compound	symmetry	case	functional	electron band mass [m₀]
SrGe2I6	C2/m	-2% biaxial strain in the (001) plane	LDA	0.40